[one-shot HSE06 on r2SCAN+rVV10 orbitals and geometries] substrate-free ZrO2 film 8 cation layers thick, cut parallel to the (-101) plane of the monoclinic P21/c crystal, with 2 × (O replaced by 2 F) on each face per 35 Å² cell (remark: this method missed its lab check; the k-mesh can miss a band edge): ionisation potential from the bulk valence band maximum averaged over the two faces = 9.29 eV
[one-shot HSE06 on r2SCAN+rVV10 orbitals and geometries] substrate-free Hf0.5Zr0.5O2 film 5 cation layers thick, cut parallel to the (-111) plane of the monoclinic P21/c crystal, Hf and Zr in alternate planes, at -1.5% biaxial strain, bare (remark: not checked against measurements; the k-mesh can miss a band edge): ionization potential (IP) at the face with the higher vacuum level = 7.71 eV, ionization energy (IE) on the side with the lower vacuum energy = 7.68 eV, electron affinity χ on the side with the higher vacuum level = 2.51 eV, electron affinity χ at the face with the lower vacuum level = 2.47 eV, calculated VBM–CBM gap (counting any surface states) = 5.2 eV
[one-shot HSE06 on r2SCAN+rVV10 orbitals and geometries] substrate-free HfO2 film 6 cation layers thick, cut parallel to the (001) plane of the monoclinic P21/c crystal, 2×1 cell, bare, doped with 2 N for O and 1 O vacancy per 53 Å² cell, dopants in the outermost cation layer (remark: not checked against measurements; the k-mesh can miss a band edge): ionization energy (IE) on the side nearer the dopant atoms = 7.58 eV, ionization potential on the side away from the dopants = 7.66 eV, electron affinity of the surface near the dopants = 2.69 eV, EA (far face) = 2.77 eV, calculated VBM–CBM gap (counting any surface states) = 4.9 eV